* (V_O + F) complex near the interface of an amorphous Al2O3 layer on SnO(001), within non-crystalline Al2O3, 1.1 Å from interface no. 1: HSE06+D3(BJ) (remark: one site in one model; not checked against measurements) binding energy (positive if bound) relative to interstitial F 5.2 Å into the amorphous Al2O3 (Fermi level at the VBM of SnO) 3.31 eV, binding energy (positive if bound) relative to interstitial F 5.2 Å into the amorphous Al2O3 (Fermi level at mid-gap of SnO) 3.07 eV, binding energy (positive if bound) relative to interstitial F 5.2 Å into the amorphous Al2O3 (Fermi level at the CBM of SnO) 2.82 eV